Calculated properties

WIrO4 (Cmmm) | BLYP (remark: doubtful: it includes the strain energy of another functional's geometry) | heat of formation -1.54 eV/atom
alpha-Ta2C (#164) | GGA-PBEsol | DOS near E_F (about ±0.4 eV) 0.273 states/eV per atom
B6N3As2P (#157) | GFN1-xTB (tight binding) | hole effective mass (harmonic mean over directions) 0.314 mₑ | Voigt–Reuss–Hill shear modulus 139.8 GPa | VRH-averaged elastic modulus E 345.7 GPa | maximum zone-centre vibrational frequency of the computational cell 937.7 1/cm | enthalpy of mixing ΔH_mix from the P3m1 end members B2NP and B2NAs 11.24 meV atom⁻¹ | ν_VRH 0.236
GePbCSn (#160) | PW91+SOC (remark: doubtful: it includes the strain energy of another functional's geometry) | heat of formation 0.83 eV/atom
B2 CoTi | GGA-PBE | lattice parameter a 2.971 angstrom | density 6.765 g/cm^3 | nearest-neighbor distance averaged over all atoms 2.573 angstrom | shortest interatomic distance 2.573 angstrom; vs lab value: a = 2.995 Å (CsCl type)
ZrVAl6 (#123) | GGA-PBEsol | DOS near E_F (about ±0.4 eV) 0.583 states/eV per atom | spin polarization near the Fermi level 24.11 % | maximum site-projected spin moment 1.249 μ_B
TaNbW2SeS7 (Pm) | PBE+D3(BJ) | mean atomic volume 18.3 Å³ per atom
Ni3PtAs8 (#148) | GGA-PBEsol | DOS near E_F (about ±0.4 eV) 0.248 states/eV per atom | Voigt–Reuss–Hill shear modulus 72.10 GPa | VRH-averaged elastic modulus E 184.1 GPa | enthalpy of mixing ΔH_mix from the Pa-3 end members PtAs2 and NiAs2 12.68 meV atom⁻¹ | ν_VRH 0.277 | polycrystalline longitudinal sound velocity 5.291 km s⁻¹